Computed values

Calculations on Sc6IrAs2 in P-62m with r2SCAN yield an interband imaginary permittivity ε″ at 3 eV of 9.1 and an interband imaginary permittivity ε″ at 5 eV of 8.3.

With r2SCAN, we obtain for MgZn2In in Amm2 an interband imaginary permittivity ε″ at 3 eV of 8.7 and an interband imaginary permittivity ε″ at 5 eV of 1.4.

Calculations on Pd9AuZn2 in P4/mmm with r2SCAN yield an interband imaginary permittivity ε″ at 0.5 eV of 144, an interband imaginary permittivity ε″ at 0.75 eV of 54, an interband imaginary permittivity ε″ at 1 eV of 32, an interband imaginary permittivity ε″ at 1.25 eV of 26, an interband imaginary permittivity ε″ at 1.5 eV of 22 and an interband imaginary permittivity ε″ at 2 eV of 16.

With r2SCAN, we obtain for Y$_2$Ru$_5$GeSi$_2$ in P4/mbm an interband imaginary permittivity ε″ at 0.5 eV of 34, an interband imaginary permittivity ε″ at 0.75 eV of 14, an interband imaginary permittivity ε″ at 1 eV of 8.0, an interband imaginary permittivity ε″ at 1.25 eV of 12, an interband imaginary permittivity ε″ at 1.5 eV of 17 and an interband imaginary permittivity ε″ at 2 eV of 16.

Calculations on HfTiRu in Imma with r2SCAN yield an interband imaginary permittivity ε″ at 3 eV of 22 and an interband imaginary permittivity ε″ at 5 eV of 11.

With r2SCAN, we obtain for Ca$_2$CuGa$_3$Ge$_4$ in P-4m2 an interband imaginary permittivity ε″ at 3 eV of 19 and an interband imaginary permittivity ε″ at 5 eV of 7.0.

Calculations on MnCo$_2$PtN in P4/mmm with r2SCAN yield an interband imaginary permittivity ε″ at 0.5 eV of 28, an interband imaginary permittivity ε″ at 0.75 eV of 32, an interband imaginary permittivity ε″ at 1 eV of 35, an interband imaginary permittivity ε″ at 1.25 eV of 29, an interband imaginary permittivity ε″ at 1.5 eV of 24 and an interband imaginary permittivity ε″ at 2 eV of 20.

Calculations on MnTeF$_2$ in R-3m with r2SCAN+U+rVV10 yield an interband imaginary permittivity ε″ at 0.5 eV of 0.00, an interband imaginary permittivity ε″ at 0.75 eV of 0.00, an interband imaginary permittivity ε″ at 1 eV of 0.00, an interband imaginary permittivity ε″ at 1.25 eV of 0.00, an interband imaginary permittivity ε″ at 1.5 eV of 0.01 and an interband imaginary permittivity ε″ at 2 eV of 0.40.

With r2SCAN, we obtain for Sc$_5$In$_2$Si$_2$ in Cmce an interband imaginary permittivity ε″ at 3 eV of 11 and an interband imaginary permittivity ε″ at 5 eV of 9.2.

Calculations on LaSnTe in I4/mmm with r2SCAN+rVV10 yield an interband imaginary permittivity ε″ at 0.5 eV of 12, an interband imaginary permittivity ε″ at 0.75 eV of 7.9, an interband imaginary permittivity ε″ at 1 eV of 17, an interband imaginary permittivity ε″ at 1.25 eV of 11, an interband imaginary permittivity ε″ at 1.5 eV of 6.6 and an interband imaginary permittivity ε″ at 2 eV of 5.1.

Calculations on Ti$_3$MoPt in Cmcm with r2SCAN yield an interband imaginary permittivity ε″ at 3 eV of 22 and an interband imaginary permittivity ε″ at 5 eV of 9.1.

With r2SCAN+rVV10, we obtain for BaCaLa$_2$Te$_4$ in P2/m an interband imaginary permittivity ε″ at 3 eV of 2.9 and an interband imaginary permittivity ε″ at 5 eV of 7.9.

With r2SCAN, we obtain for La$_2$RhIrB$_2$N$_2$ in P-4m2 an interband imaginary permittivity ε″ at 0.5 eV of 6.0, an interband imaginary permittivity ε″ at 0.75 eV of 5.2, an interband imaginary permittivity ε″ at 1 eV of 3.8, an interband imaginary permittivity ε″ at 1.25 eV of 6.0, an interband imaginary permittivity ε″ at 1.5 eV of 7.7 and an interband imaginary permittivity ε″ at 2 eV of 13.

With r2SCAN, we obtain for Ni$_3$Rh$_2$ in Immm an interband imaginary permittivity ε″ at 0.5 eV of 83, an interband imaginary permittivity ε″ at 0.75 eV of 70, an interband imaginary permittivity ε″ at 1 eV of 56, an interband imaginary permittivity ε″ at 1.25 eV of 49, an interband imaginary permittivity ε″ at 1.5 eV of 41 and an interband imaginary permittivity ε″ at 2 eV of 29.

Calculations on Ti5Al11 in P4mm with r2SCAN yield an interband imaginary permittivity ε″ at 3 eV of 17 and an interband imaginary permittivity ε″ at 5 eV of 15.

With r2SCAN+rVV10, we obtain for La$_2$PtAs in Cmcm an interband imaginary permittivity ε″ at 0.5 eV of 12, an interband imaginary permittivity ε″ at 0.75 eV of 8.3, an interband imaginary permittivity ε″ at 1 eV of 6.8, an interband imaginary permittivity ε″ at 1.25 eV of 6.2, an interband imaginary permittivity ε″ at 1.5 eV of 8.8 and an interband imaginary permittivity ε″ at 2 eV of 15.